First-principles data

r2SCAN meta-GGA run on Tl2NbIO6 (R3m) (remark: doubtful: the cell and its end members may not have kept one structure) finished: ΔE_mix vs. R3m TlIO₃ and R3m TlNbO₃ = 81.50 meV atom⁻¹